compound  case  functional  remark  result
cubic diamond (carbon)  oxygen in an interstitial position (O_i), charge 0, C2 symmetry, atom: the defect's O, with 2 C as neighbours  r²SCAN  -  largest wavenumber from the one-atom partial Hessian (rest of the lattice frozen) 1582 cm⁻¹; middle principal Einstein frequency of the atom with the rest of the lattice held fixed 760 cm⁻¹; Einstein wavenumber along the softest principal axis (all other atoms fixed) 307 cm⁻¹
amorphous InGaZnO4 with a low mass density of 5.24 g cm⁻³  In atom (with a share of the trapped electrons; neighbours O at 2.08, 2.12 and 2.15 Å; nearest metal In at 2.96 Å; 5.43 Å from the defect) at interstitial H (charge -1; as a hydroxyl; nearest metals Ga at 2.5 Å, In at 2.6 Å, Zn at 2.8 Å, In at 3.0 Å and In at 3.1 Å)  r²SCAN  not checked against measurements; a learned potential made the glass; metals trap two of the electrons, and in HSE06 such forms are almost never as stable as charge +1; without the cell's charged background, about 0.2 eV higher per unit of positive charge; with the core hole its sign may differ  initial-state In 1s core-level shift (CLS) from the mean In binding energy in the defect-free film 0.01 eV; In 1s binding energy shift without final-state effects, relative to the same atom in the absence of the defect -0.35 eV
α-cristobalite SiO2(101) with 4.9 single silanols per nm²  C atom (in C9H23HfN3; bonded to H, N and C) of the adsorbed product of the step O-Hf(NEtMe)3* + H → O-Hf(NEtMe)2(NMeCHMe)* + H2 (earlier: Hf(NEtMe)4 binds at O-H and loses NEtMe as HNEtMe), coverage 0.61 per nm²  r2SCAN ΔSCF on r2SCAN+rVV10 geometries  its lab check passed, but had no case like this; the product may have lower forms; about the mean of a spin-split line  BE(C 1s) relative to E_vac of the surface prior to adsorption (single-line experimental calibration) 289.87 eV
amorphous Al2O3 with 7.2 OH per nm²  MoCl5 adsorbed on a full inhibitor layer of ethanol (bound by EtOH + OH* → C2H5O* + H2O; 5.4 per nm²), 1.11 nm² cell  r2SCAN+rVV10  one patch of a glass that a learned potential made; the slab has a lower form  d_min(Cl_molecule–H_surface) 1.96 Å; shortest Mo–O distance between the molecule and an inhibitor (Mo in the molecule, O in the inhibitor) 2.03 Å; Δz of the precursor's Mo from the undisturbed layer's top heavy atom, positive above it -1.0 Å; net QTAIM (Bader) charge of the adsorbed species -0.35 e